Simulation summary

We ran MS-PBEl on V2W4C3N3 [P3m1] and found that its V/N is 9.9 Å³ per atom.